First-principles data

Calculations on the reaction RuH(PF3)* → Ru(PF3)* + H* on Al/Ru-terminated RuAl(110) with harmonic transition-state theory on optB88-vdW//rev-vdW-DF2 (remark: the same calculation in rev-vdW-DF2 missed its lab check on barriers; the barrier may be far too high, as the path may not begin at the reactant's lowest pose) yield a log10 of the reverse rate constant in s⁻¹ at 300 °C, per site at unit coverages of 11.3. With r2SCAN-D4//ωB97X-D3(BJ), we obtain for the protonolysis reaction Ru(OH)2F3(g) + H2O(g) → Ru(OH)3F2(g) + HF(g) (remark: the same calculation in ωB97M-V missed its lab check on activation energies) a doublet TS enthalpy relative to isolated reactants (T = 298 K) of -13.5 kJ mol⁻¹. Calculations on an O atom (bonded to 2 In and 1 Ga; 3.75 Å from the defect) at an O vacancy holding two H (charge 0; as two H on metals; the missing O was bonded to 2 In and 1 Ga; nearest metals Ga at 1.9 Å, In at 2.0 Å, In at 2.1 Å, In at 3.4 Å and In at 3.8 Å) in indium gallium oxide (amorphous, 2 In per 1 Ga) with HSE06 on r2SCAN geometries (remark: such values missed their lab check; a learned potential made the glass; the structure isn't a minimum in HSE06; includes a lasting rearrangement of the glass) yield a ¹⁷O quadrupolar coupling constant C_Q of 4.65 MHz. With scalar-relativistic r2SCAN, we obtain for an isolated system of two neutral lutetium atoms (lowest-energy electronic solution found) a splitting between the two lowest-energy electron configurations found (R = 1.3 Å) of 0.47 eV, a splitting between the two lowest-energy electron configurations found (R = 1.4 Å) of 0.62 eV, a splitting between the two lowest-energy electron configurations found (R = 1.5 Å) of 0.61 eV, a splitting between the two lowest-energy electron configurations found (R = 1.6 Å) of 0.41 eV, a splitting between the two lowest-energy electron configurations found (R = 2.2 Å) of 0.03 eV and a splitting between the two lowest-energy electron configurations found (R = 2.4 Å) of 0.05 eV. Calculations on a C atom (in C3H7O; bonded to H, O and 2 C) of reacted iPrOH (split into C3H7O (on Ta) and H (on Ta)) on bare θ-TaN(0001), ending in Ta (coverage 1.12 per nm²) with r2SCAN+rVV10 (remark: the surface is metastable, as it has a lower form; other products may be lower) yield a bonded C–H distance of 1.09 Å, a bonded C–O distance of 1.50 Å, a d_C-C of 1.51 Å and a vertical offset Δz from the highest non-H atom of the pre-adsorption surface of 2.8 Å. Calculations on a defect pair of a substitutional Li impurity at the Al site and a substitutional S impurity at the N site (Li_Al–S_N) in wurtzite aluminum nitride in No. 186 (charge -1, atom: Li with 3 N at 1.96 to 1.98 Å and 1 S at 2.18 Å, part of the defect) with HSE06 ΔSCF on r2SCAN geometries (remark: such values missed their lab check, which had only other elements) yield a Li 1s BE shift referenced to the lithium-on-aluminum defect with charge -2 of 0.49 eV. Calculations on an O vacancy with added 2 H near the interface of amorphous HfO2 on amorphous SiO2 (model 2) (0.3 Å from interface 1 on the amorphous HfO2 side) with DFT (r2SCAN) (remark: one site in one model; a metastable level in HSE06; the passivant doesn't stay bonded at the defect; includes a wider rearrangement of the stack; an unsure charge correction; the same calculation in HSE06 missed its lab check) yield a Fermi level above the amorphous HfO2 VBM at which charge states +4 and +3 have equal formation energy of 3.60 eV. With r2SCAN+rVV10, we obtain for the reaction O-Sb(OEt)2* + H2O + H2O → O-Sb(OH)(OEt)* + EtOH + H2O (co-reactant's ligand exchange; following O-H* + Sb(OEt)3 → O-Sb(OEt)2* + EtOH; the grafted Sb is bonded to one O of the surface) on silanol-terminated SiO2(101) in the α-cristobalite structure, α_OH = 4.9 OH/nm² (single silanols only) (slab model with a 1.63 nm² lateral cell) a lower bound on the imaginary frequency of the transition state of 696 cm-1. Calculations on a defect pair of a substitutional Al impurity at the La site and a substitutional N impurity at the O site (Al_La–N_O) in A-type lanthana (charge +4, at a 4-fold site of O, C1 symmetry, local vibrational mode: the highest of 6) with DFT (r2SCAN) (remark: its lab check passed, but had no case like this) yield a harmonic wavenumber ν̃ of 1179 cm-1, a harmonic frequency ω with nitrogen-15 substituted for the defect's nitrogen-14 atom of 1154 cm-1 and a harmonic LVM frequency with one ¹⁶O located 1.34 Å from the defect N replaced by ¹⁸O of 1164 cm-1. With DD-PBE0, we obtain for oxygen vacancy in amorphous In–Sc–O (In:Sc = 5:1) (E_F at the CBM, referenced to ½O2) (remark: a learned potential made the glass; not checked against measurements) a site-to-site standard deviation of the formation energy in charge state +2 of 0.71 eV. With r2SCAN+rVV10, we obtain for orthorhombic antipolar HfO2 (space group No. 61, Pbca) containing strontium on 6.25% and molybdenum on 6.25% of its cation sites (zero pressure, one Hf28Sr2Mo2O64 SQS) a volume per cation of 33.35 Å3. Calculations on interstitial H in amorphous In-Si-O with an In/Si atomic ratio of 5/1 (mean of the values at the individual sites) with DD-PBE0 + transition-state theory with r2SCAN prefactors (remark: a learned potential made the glass; not checked against measurements; in r2SCAN it would probably ionise first at some sites) yield a log10 of the hop rate (s⁻¹) for the lowest-barrier H jump between metal atoms, charge state -1, 100 °C of 2.5, a log10 of the hop rate (s⁻¹) for the lowest-barrier H jump between metal atoms, charge state -1, 250 °C of 5.5 and a log10 of the hop rate (s⁻¹) for the lowest-barrier H jump between metal atoms, charge state -1, 400 °C of 7.1. With RPBE on r2SCAN geometries, we obtain for Sn on Zr's site in amorphous ZrB2 (mean over sites) (remark: not checked against measurements; a learned potential made the glass; some hops end in hardly any well; sites were chosen for an easy hop of the host's atom) a barrier to jump into a neighbouring Zr vacancy of 0.71 eV. With transition-state theory on r2SCAN+rVV10, we obtain for the reaction Si-O + HCl → Si-Cl + H-O of one molecule with one Si-O bond in Si44O66 model of amorphous SiOₓ with x = 1.5 (site selected as typical, Si–O distance 1.63 Å, first shell of 4 O for the attacked Si and 2 Si for the leaving O, Si–O–Si = 156°) (remark: not checked against measurements; the glass is a bond-switching model; no tunnelling or back reaction) a base-10 logarithm of the ZPE-inclusive rate prefactor in s⁻¹ at 25 °C of 11.4, a log10 of the rate constant in s⁻¹ from the pre-reaction complex at 400 °C of -0.2, a log₁₀ k_eff (effective rate per bond in s⁻¹, equilibrium with 1 bar gas, 400 °C) of -6.9, a base-10 logarithm of the ZPE-inclusive rate prefactor in s⁻¹ at 400 °C of 11.8, a log10 of the rate constant in s⁻¹ from the pre-reaction complex at 900 °C of 5.0 and a log₁₀ k_eff (effective rate per bond in s⁻¹, equilibrium with 1 bar gas, 900 °C) of -1.7. With DD-r2SCAN, we obtain for a substitutional Ni impurity at the Sn site (Ni_Sn) in rutile tin dioxide in No. 136 (total spin moment of 1 μB in the +1 charge state and 0 μB in the 0 charge state) (remark: a lower electronic state was found; such barriers missed their lab check, and real ones can be far lower) a ΔE_b for electron capture, q = +1 (classical, from potential energy curves along the configuration coordinate) of 0.77 eV, a non-radiative electron-capture barrier by Marcus theory, starting from charge state +1 of 0.80 eV, a classical barrier for hole capture at charge state 0 (configuration-coordinate diagram) of 0.00 eV and a ΔE_b for h⁺ capture (Marcus), initial charge state 0 of 0.00 eV. With DFT (r2SCAN), we obtain for vacancy-mediated Zn diffusion on the Ta sublattice in bcc tantalum (path: the lowest for long-range travel) a migration energy ΔE_m of 0.94 eV. With optB86b-vdW on r2SCAN geometries, we obtain for Li solute in RhAl (rhodium aluminide) in No. 221 (chemical-potential range limited by precipitation of the pure elements or by vacancies forming spontaneously, without other compounds as competing phases) (remark: the same calculation in r2SCAN missed its lab check; may not be converged with the cell's size; this route is in doubt) an equilibrium activation energy Q for diffusion via Al vacancies in the Rh-rich limit, measured from its lowest-energy site of 2.26 eV and an equilibrium E_a for Al-vacancy-assisted diffusion from the ground-state site, Al-rich of 4.35 eV. With PBEsol on r2SCAN geometries, we obtain for an extra iron atom in CH2-bridged organosilicate glass (SiCOH) with a CH2 bridge fraction of 0.25 (charge +2, Fermi level at the gap centre, ⟨lowest-energy site⟩ averaged over the simulation cells) (remark: not checked against measurements; the glass is a bond-switching model) an E_sol vs. bulk Fe of 5.47 eV and a solution energy relative to an isolated Fe atom of -0.19 eV. With RPBE//rev-vdW-DF2, we obtain for O2(ads) → 2 O(ads) on the Ir(111) surface with a preadsorbed Me-amd coverage of 2.5 nm⁻² (1.61 nm² cell, Me-amd: N,N'-dimethylacetamidinate) an E_TS − E(separately adsorbed products) of 1.81 eV. With r2SCAN ΔSCF, we obtain for an In atom (neighbours O at 2.07, 2.08, 2.09, 2.11 and 2.20 Å; nearest metal In at 2.98 Å; 2.6 Å from the defect) at interstitial H (charge +1; as a hydroxyl; nearest metals In at 2.5 Å, In at 2.6 Å, Ga at 2.9 Å, In at 3.2 Å and In at 3.5 Å) in amorphous InGaZnO4 of low density (5.53 g/cm³) (remark: not checked against measurements; a learned potential made the glass; without the cell's charged background, about 0.2 eV higher per unit of positive charge) a ΔBE(In 3d) relative to the In mean in the defect-free film of 0.49 eV. Calculations on InGaZnO4 (R3m) with Ta on 4% of the Ga sites (4.9×10²⁰ cm⁻³) (crystal with Ga and Zn in separate layers, periodic array of neutral dopants, at the undoped r2SCAN lattice, no spin-orbit coupling) with DFT (r2SCAN) (remark: the same calculation in HSE06 missed its lab check) yield a calculated ΔE_g on doping (host-like band edges) of -0.008 eV. With rev-vdW-DF2, we obtain for CH3CCH* → CH3CC* + H* on Al/Cu-terminated θ-CuAl2(101) a TS C···H distance (bond cleavage) of 1.82 Å, a ν‡ (magnitude of the imaginary frequency, fixed slab) of 691 cm-1, a net QTAIM charge on the adsorbate in the transition state of -1.77 e and a ZPE(TS) − ZPE(reactant state) of -0.19 eV. With hybrid DFT (HSE06), we obtain for a defect pair of a substitutional Be impurity at the Ga site and a substitutional Ca impurity at the Ga site (Be_Ga–Ca_Ga) in hexagonal gallium nitride (total spin moment of 1 μB in the -1 charge state and 0 μB in the -2 charge state) (remark: the pair isn't bound at some charges) an ε(−1/−2) − E_v of 1.41 eV and an E_c − ε(−1/−2) of 1.81 eV. With HISS, we obtain for the arsenic vacancy (V_As) close to the interface of gallium-terminated GaAs(001) with Al2O3 (d = 1.7 Å into GaAs, measured from interface 1 (Al2O3 on the upper, cation-terminated (001) face of GaAs)) (remark: one site in one model; one charge is only metastable; includes a wider rearrangement of the stack; the same calculation in HSE06 missed its lab check) a trap energy E_T − E_V for the +2/+1 transition, with respect to the GaAs valence band of -0.18 eV. Calculations on interstitial H (charge 0; as H on metal; nearest metals Zn at 1.7 Å, Zn at 1.9 Å, Zn at 2.7 Å, In at 2.8 Å and Zn at 2.8 Å) in non-crystalline In–Ga–Zn oxide with [In]:[Ga]:[Zn] = 1:3:2 with hybrid DFT (HSE06) (remark: not checked against measurements; a learned potential made the glass) yield a −U/2 with U = E(q+1) + E(q−1) − 2E(q), positive if this form is never stable, counting only the hydride at -1 of 2.17 eV. With r2SCAN on HSE06 geometries, we obtain for a substitutional Rh impurity at the Zn site (Rh_Zn) in wurtzite zinc oxide in No. 186 (charge 0, spin 3/2, about C3v symmetry, nucleus: O with 4 Zn at 1.97 to 1.99 Å, 3.21 Å from the atom with the most spin) an eQV_zz/h at the ¹⁷O nucleus of 0.16 MHz and a Voronoi spin population of the atom of 0.009 electrons. Calculations on SiH3CH3 adsorbed on Si-terminated Mo3Si(110) precovered with 11.1 C per nm² (1.35 nm² cell) with rev-vdW-DF2 (remark: the layer has a lower arrangement that the search missed; may include a further rebuilding of the surface; a rough estimate, and no saddle) yield an energy barrier for the molecule to penetrate the adlayer, relative to the gas phase of 0.24 eV. With ωB97M-V/SMD//B3LYP-D4, we obtain for the first reaction intermediate for F⁻(aq) cleaving the Si-Si bond of Si(OH)3-SiH(SiH3)2 (a silicon cluster model) (3 further explicit waters, etchant at 1 mol/L, associative path; at this point: adduct) a Si–Si(leaving group) Wiberg bond index of 0.83, an IAO charge on the central Si atom of 1.60 e, a partial charge on the leaving silicon from intrinsic atomic orbital analysis of -0.10 e and a Wiberg bond index of the newly formed Si–F bond of 0.43. Calculations on the ligand transfer O* + TiF4 → O-TiF3* + F*, which hands F to a top Ga atom (originally bonded to 3 O) on bare (010) surface of β-Ga2O3 (periodic surface cell, 1.37 nm² in area) with r2SCAN+rVV10 (remark: not checked against measurements; the surface is metastable, as it has a lower form) yield a pre-reaction adsorption energy, negative for a bound state of -3.16 eV and an energy change from the separated reactants to the product of -3.19 eV. Calculations on SiHCl2 adsorbed on Si-terminated CoSi2(111) precovered with 3.4 (EtCp) per nm² (slab area 1.49 × 10⁻¹⁴ cm² per cell) with RPBE//rev-vdW-DF2 (remark: the same calculation in rev-vdW-DF2 missed its lab check on clean surfaces; the layer has a lower arrangement that the search missed) yield a formation energy (gas-phase references: HCl, SiH4, H2) of -0.96 eV. With HSE06 ΔSCF on r2SCAN+rVV10 geometries, we obtain for a surface O atom (bonded to 2 Hf, and to Si of the adsorbate; 0.1 Å below the adsorbate-free surface's top heavy atom; one of 2 alike) beside reacted trisilylamine (split into H8NSi3 (on Hf and O) and H (on Hf)) on bare monoclinic HfO2(001) (coverage 0.95 per nm²) (remark: its lab check passed, but had no case like this; the surface is metastable, as it has a lower form; other products may be lower) an O 1s core-level binding energy (CLBE, from the surface's pre-adsorption vacuum level, aligned to one measured peak) of 536.56 eV and an O 1s CLS relative to the substrate component of 0.52 eV. With r2SCAN ΔSCF on r2SCAN+rVV10 geometries, we obtain for a surface Cl atom (bonded to Al of the adsorbate; 2.5 Å above the adsorbate-free surface's top heavy atom) beside reacted AlMeCl2 (split into AlCl3 (with Cl from the slab, with no bond to the surface) and CH3 (on Si)) on Si(100)-(2×1):Cl with Cl–Si–Si–Cl dimers (coverage = 0.85/nm2) (remark: its lab check passed, but had no case like this; other products may be lower) a Cl 2p3/2 core-level binding energy (CLBE, from the surface's pre-adsorption vacuum level, aligned to one measured peak) of 204.85 eV.